Calculated properties

| Formula | Space group | Case | Method | Remark | Result | lab value |
|---|---|---|---|---|---|---|
| monoclinic AuCu2Ag5 | Pm | - | DFT (r2SCAN) | - | density 11.18 g/cm³; mean nearest-neighbour (NN) spacing 2.696 Å | - |
| tetragonal SnAg2MgSe4 | I-42m | -1.5% (110) biaxial strain | DFT (r2SCAN) | - | atomic volume 27.0 A^3/atom | - |
| orthorhombic AlIn3Sr4 | Pmm2 | shear strain of +3.6% between the [100] and [001] directions | SCAN | - | calculated E_gap 0.00 eV | - |
| tetragonal AlB4N5 | I-4 | - | TPSS | - | reciprocal of the direction-averaged inverse hole effective mass 0.589 m₀ | - |
| trigonal Ti2RuO6 | P312 | - | DFT (PBEsol) | - | N(E) within ~0.2 eV of EF 0.408 states/eV per atom; near-EF spin polarization -47.90 %; largest atomic spin magnetic moment 1.168 μB | - |
| orthorhombic PtLi2Sr | Cmcm | - | DFT (LDA) | - | formation energy -0.47 eV atom⁻¹ | - |
| tetragonal Ti4O5 | I4/m | +1% (100) biaxial strain | GFN1-xTB (tight binding) | - | calculated E_gap 0.00 eV | - |
| Au5AgSb | P4/mmm | -4.5% biaxial strain in the (100) plane | DFT (r2SCAN) | - | c-axis length 7.883 Å; density 15.01 g/cm³; mean nearest-neighbour (NN) spacing 2.810 Å; min. Sb–1NN distance 2.770 Å; longest Sb–X distance (X = first-shell neighbor) 2.856 Å; εzz (z normal to the (100) plane) 6.800 % | - |
| monoclinic TiGeSi2O8 | Pm | - | DFT (r2SCAN) | - | electron band mass 1.12 m₀ | - |
| SrSi4O9 | C2 | - | HISS | - | Debye temperature (elastic) 727.5 K | - |
| tetragonal PdFr2H4 | I4/mmm | - | r2SCAN+rVV10 | - | formation energy -0.31 eV atom⁻¹ | - |
| triclinic Co2CdMg2O5 | P1 | - | PBE+U | - | cell length a 4.393 Å; b-axis length 5.368 Å; c-axis length 5.376 Å | - |
| rhombohedral TiGaInScO6 | R3 | - | PET-OMat-S (machine-learned potential) | - | atomic volume 11.6 A^3/atom | - |
| tetragonal Cd6ZnBa | P4/mmm | - | r2SCAN+SOC | - | N(E) within ~0.2 eV of EF 0.458 states/eV per atom | - |
| orthorhombic Ga5Zn | Cmmm | - | DFT (r2SCAN) | - | atomic volume 17.2 A^3/atom | - |
| monoclinic C10H6B2F4N4 | C2/m | under 2 GPa | HISS | - | calculated smallest direct gap 5.288 eV | - |
| monoclinic Au2Ag3Pd5Mg2 | Cm | under 2.5 GPa | EAM (force field) | - | atomic volume 16.2 A^3/atom | - |
| HfVO4 | C2/m | - | DFT (r2SCAN) | doubtful | reciprocal of the direction-averaged inverse hole effective mass 4.133 m₀ | - |
| monoclinic Ni3ZrGe2Si2 | Pm | - | optB88-vdW | - | N(E) within ~0.2 eV of EF 0.392 states/eV per atom | - |
| SrPt4Sb6 | C2/c | - | MACE-MPA-0 (machine-learned potential) | without LO-TO splitting | highest Γ-point phonon frequency 182 cm⁻¹ | - |
| tetragonal NiPd4Ru4 | I4/mmm | +3% uniaxial strain parallel to [001] | r2SCAN+rVV10 | - | N(E) within ~0.2 eV of EF 1.464 states/eV per atom | - |
| cubic Fe | Fm-3m | - | PBEsol+SOC | - | net magnetization 0.43 Bohr magnetons per atom | Fe (cubic): saturation moment per atom = 2.22 μB (low temperature) |
| cubic CoAuMnGe | F-43m | - | DFT (LDA) | - | calculated E_gap 0.00 eV | - |
| monoclinic RuCo4Ir3 | Cm | - | PET-OMat-S (machine-learned potential) | - | bulk modulus 202 GPa | - |